DFT-r2SCAN predicts that Sc4FeAg3 (P4/mmm) has a magnetic moment of 0.13 μB/atom.
DFT-r2SCAN gives GdK₂F₅ (Pnma) a magnetic moment of 0.00 μB/atom.
DFT-r2SCAN gives Ga₅InAc₃O₁₄ (P321) a magnetic moment of 0.04 μB/atom.
r2SCAN+rVV10 predicts that VAg₂Cs₂Te₄ (C222) has a magnetic moment of 0.11 μB/atom.
r2SCAN+U predicts that MgCo₄P₈O₂₈ (P1) has a magnetic moment of 0.00 μB/atom.
r2SCAN+rVV10 predicts that VU₂Rb₂S₆ (C2/m) has a magnetic moment of 0.64 μB/atom.
DFT-r2SCAN gives PuSr₂Rb₃O₆ (C2/m) a magnetic moment of 0.00 μB/atom.
r2SCAN+U predicts that CsCeSn2Br8 (P-1) has a magnetic moment of 0.08 μB/atom.
r2SCAN+rVV10 predicts that Np₂PaRb₃Te₆ (C2/m) has a magnetic moment of 0.83 μB/atom.
DFT-r2SCAN predicts that Mn2Fe2NiIrGa2 (P-4m2) has a magnetic moment of 0.00 μB/atom.
DFT-r2SCAN gives Fe₂Ca₁₁N₁₀ (Cm) a magnetic moment of 0.00 μB/atom.
DFT-r2SCAN gives Cr₂CoSe₄ (Fd3̄m) a magnetic moment of 0.43 μB/atom.
r2SCAN+rVV10 gives NpInLiCl₆ (P3̄1c) a magnetic moment of 0.33 μB/atom.
DFT-r2SCAN predicts that Ga₂Y₃La (Pmc2₁) has a magnetic moment of 0.33 μB/atom.
DFT-r2SCAN predicts that AgCo₂Sc₄ (R3̄m) has a magnetic moment of 0.00 μB/atom.
DFT-r2SCAN predicts that SrCuNpO5 (P-1) has a magnetic moment of 0.00 μB/atom.
DFT-r2SCAN gives Zn₄MnSc (F4̄3m) a magnetic moment of 0.00 μB/atom.
r2SCAN+U gives Np₃CoTl₂O₁₂ (P1̄) a magnetic moment of 0.33 μB/atom.
r2SCAN+rVV10 gives HfUS₄ (Imma) a magnetic moment of 0.33 μB/atom.
DFT-r2SCAN gives Zr4Ti3Co2 (C2/m) a magnetic moment of 0.00 μB/atom.
r2SCAN+U predicts that U₂Ce₄O₁₁ (C2) has a magnetic moment of 0.35 μB/atom.
r2SCAN+U predicts that monoclinic libethenite (Cu₂PO₅H) has a magnetic moment of 0.00 μB/atom.
DFT-r2SCAN gives RhNi₁₄Ge (Amm2) a magnetic moment of 0.62 μB/atom.
DFT-r2SCAN gives CoCrSi (Pnma) a magnetic moment of 0.00 μB/atom.
r2SCAN+rVV10 gives C22H20Mn2N4O12P2 (P-1) a magnetic moment of 0.00 μB/atom.
DFT-r2SCAN gives Sn₂Ca₆P (P6̄2m) a magnetic moment of 0.12 μB/atom.
DFT-r2SCAN gives V₂PuK₃O₈ (P3̄m1) a magnetic moment of 0.36 μB/atom.
DFT-r2SCAN gives AuMn₂S₄ (Fd3̄m) a magnetic moment of 1.00 μB/atom.
r2SCAN+U predicts that CoK₂Si₃O₈ (P1) has a magnetic moment of 0.21 μB/atom.
DFT-r2SCAN gives HfTiNb (P-3m1) a magnetic moment of 0.00 μB/atom.
r2SCAN+rVV10 gives U₂AgTl₃S₆ (C2/m) a magnetic moment of 0.00 μB/atom.
DFT-r2SCAN predicts that In₅CoHf (P4/mmm) has a magnetic moment of 0.00 μB/atom.